A pair made of titanium on the hafnium site and an oxygen interstitial in ferroelectric orthorhombic HfO₂ (charge -1, spin 1/2, about C1 symmetry, nucleus: Hf with 7 O at 2.06 to 2.23 Å, 2.06 Å from the atom with the most spin) was studied in HSE06 (remark: this charge is never the stable one; the electron may be partly the host's own), where its net spin on the atom (in its Voronoi cell) equals -0.009 electrons, its net p spin on the atom (in its PAW sphere) equals -0.001 electrons and its net d spin on the atom (in its PAW sphere) equals -0.010 electrons.
A pair made of a substitutional tin atom and copper in an interstitial position in diamond cubic Si (charge 0, spin 1/2, about C2v symmetry, nucleus: Si with 4 Si at 2.36 to 2.38 Å and 1 Cu at 2.77 Å, 2.77 Å from the atom with the most spin) was studied in PBEsol on HSE06 geometries (remark: probably depends on the cell's size), where its net spin on the atom (in its Voronoi cell) equals 0.014 electrons.
Within DD-PBE0 on HSE06 geometries, a pair made of strontium on the hafnium site and yttrium on the hafnium site in ordered Hf₀.₅Zr₀.₅O₂ in Pc (polar orthorhombic phase, Hf and Zr in alternate (001) planes, charge 0, spin 1/2, about C1 symmetry, nucleus: Y with 8 O at 2.11 to 2.53 Å, part of the defect, 4.35 Å from the atom with the most spin) (remark: a lower, rearranged state exists) is found to have a net spin on the atom (in its Voronoi cell) of 0.001 electrons.
Ga on Si's site next to vanadium (V, which isn't a vacancy) on Si's site in 4H-SiC in P63mc (4H polytype, charge -1, spin 1/2, on the hexagonal site of Si and the quasi-cubic site of Si, about Cs symmetry, nucleus: Si with 4 C at 1.85 to 1.90 Å, 3.11 Å from the atom with the most spin, mean of 2 alike) was studied in DD-PBE0 on HSE06 geometries, where its net spin on the atom (in its Voronoi cell) equals 0.009 electrons.